Simulation summary

- Cu2F7K3 (I4/mmm, #139), neutral Va_{F} center (site 3 of 3), 24-atom supercell, referenced to the pure elements: LDA (remark: doubtful: it includes the strain energy of another functional's geometry) defect formation energy 3.62 eV
- Zn2SSe (Pmm2), neutral Li interstitial, 24-atom cell, from the pure elements: GGA-PBEsol defect formation energy 0.91 eV
- Cu2GeLaSi (I4mm, #107), neutral Cu_{La} center, 25-atom supercell, referenced to the pure elements: r²SCAN+SOC (remark: doubtful: it includes the strain energy of another functional's geometry) defect formation energy 5.04 eV
- HfN4Ti2Zr (R-3m, #166), neutral H_{i} center, 32-atom supercell, referenced to the pure elements: optB88-vdW (remark: doubtful: it includes the strain energy of another functional's geometry) defect formation energy 1.75 eV